DFT results

crystal	space group	case	method	remark	result
alpha-quartz SiO2	P3221	nearest-neighbor B_Si–V_O pair, charge +1, C1 symmetry, local vibrational mode: the 4th highest of 4, in a phonon gap	DFT-r2SCAN	its lab check passed, but had no case like this; may lie within the host's longitudinal optical band	isotope shift of the harmonic wavenumber (¹⁰B in place of ¹¹B at the defect's B) 5.8 cm-1
4H-SiC	-	nearest-neighbor C_Si–Si_C pair, 4H polytype, charge 0, Cs symmetry, local vibrational mode: the 2nd highest of 4, mostly of atoms other than the defect's C and Si, in a phonon gap	DFT-r2SCAN	its lab check passed, but had no case like this	isotope shift of the harmonic wavenumber (¹³C in place of ¹²C at the defect's C) -0.6 cm-1
diamond cubic Si	-	nearest-neighbor Sb_Si–C_i pair, charge 0, Cs symmetry, local vibrational mode: the highest of 3	DFT-r2SCAN	-	isotope shift of the harmonic wavenumber (¹³C in place of ¹²C at the defect's C) -32.6 cm-1
wurtzite GaN	P63mc	Si on Ga's site next to interstitial H, charge 0, Cs symmetry, local vibrational mode: the 5th highest of 11	DFT-r2SCAN	may lie within the host's longitudinal optical band	isotope shift of the harmonic wavenumber (³⁰Si in place of ²⁸Si at the defect's Si) -5.0 cm-1; isotope shift of the harmonic wavenumber (¹⁵N in place of ¹⁴N at an N 1.82 Å from the defect's Si) -3.6 cm-1
β-Si3N4	P63/m	Ti on Si's site next to interstitial H, charge -1, Cs symmetry, local vibrational mode: the highest of 8, mainly a stretch of Ti-H	DFT-r2SCAN	-	isotope shift of the harmonic wavenumber (D in place of the defect's H) -465.9 cm-1; harmonic H/D wavenumber ratio (D in place of the defect's H) 1.370
monoclinic HfO2	P21/c	nearest-neighbor C_O–W_Hf pair, charge -1, at a 4-fold site of O, C1 symmetry, local vibrational mode: the only one, mainly a stretch of W-C	DFT-r2SCAN	its lab check passed, but had no case like this	isotope shift of the harmonic wavenumber (¹³C in place of ¹²C at the defect's C) -34.1 cm-1
bixbyite In2O3	-	N_i center, charge 0, C1 symmetry, local vibrational mode: the 3rd highest of 3, in a phonon gap	DFT-r2SCAN	its lab check passed, but had no case like this	isotope shift of the harmonic wavenumber (¹⁵N in place of ¹⁴N at the defect's N) -4.1 cm-1
diamond-cubic Ge	-	nearest-neighbor F_i–H_i pair, at the measured lattice, charge 0, C3v symmetry, local vibrational mode: the highest of 3, mainly a stretch of Ge-H	DFT-r2SCAN	the structure may be metastable in r2SCAN; rough, as the stretch pulls hard on its neighbours	isotope shift of the harmonic wavenumber (D in place of the defect's H) -597.2 cm-1; harmonic H/D wavenumber ratio (D in place of the defect's H) 1.408
monoclinic ZrO2	P21/c	interstitial N, charge +1, C1 symmetry, local vibrational mode: the only one	DFT-r2SCAN	its lab check passed, but had no case like this	isotope shift of the harmonic wavenumber (¹⁵N in place of ¹⁴N at the defect's N) -15.3 cm-1; isotope shift of the harmonic wavenumber (¹⁸O in place of ¹⁶O at an O 1.45 Å from the defect's N) -14.8 cm-1
α-Al2O3	-	nearest-neighbor C_O–H_i pair, charge +3, C1 symmetry, local vibrational mode: the highest of 4, mainly a stretch of C-H	DFT-r2SCAN	-	isotope shift of the harmonic wavenumber (D in place of the defect's H) -889.6 cm-1; harmonic H/D wavenumber ratio (D in place of the defect's H) 1.367; isotope shift of the harmonic wavenumber (¹³C in place of ¹²C at the defect's C) -8.5 cm-1
cubic Y2O3	Ia-3	nearest-neighbor Al_Y–V_Y pair, charge -3, C1 symmetry, local vibrational mode: the highest of 2 found about its light atoms, mainly a stretch of O-Al	DFT-r2SCAN	its lab check passed, but had no case like this	isotope shift of the harmonic wavenumber (¹⁸O in place of ¹⁶O at an O 1.77 Å from the defect's Al) -26.7 cm-1
wurtzite ZnO	P63mc	nearest-neighbor Cu_Zn–H_i pair, charge 0, Cs symmetry, local vibrational mode: the 2nd highest of 4, a bend or wag of H across its bond to O	DFT-r2SCAN	-	isotope shift of the harmonic wavenumber (¹⁸O in place of ¹⁶O at an O 0.99 Å from the defect's H) -2.3 cm-1
zinc-blende CdTe	F-43m	As on Te's site next to interstitial H, charge 0, C3v symmetry, local vibrational mode: the 3rd highest of 3, mostly of atoms other than the defect's H, 2-fold degenerate	DFT-r2SCAN	-	isotope shift of the harmonic wavenumber (D in place of the defect's H) -2.8 cm-1; harmonic H/D wavenumber ratio (D in place of the defect's H) 1.014
zinc-blende GaAs	F-43m	S on As's site next to Si on As's site, charge 0, Cs symmetry, local vibrational mode: the 3rd highest of 3, mainly a stretch of Ga-Si	DFT-r2SCAN	-	isotope shift of the harmonic wavenumber (³⁰Si in place of ²⁸Si at the defect's Si) -10.0 cm-1
ordered Hf0.5Zr0.5O2	Pc	nearest-neighbor H_i–H_i pair, polar orthorhombic phase, Hf and Zr in alternate (001) planes, charge 0, C1 symmetry, local vibrational mode: the highest of 4, mainly a stretch of H-H	DFT-r2SCAN	-	isotope shift of the harmonic wavenumber (D in place of H at both of the defect's H) -1225.2 cm-1; harmonic H/D wavenumber ratio (D in place of H at both of the defect's H) 1.414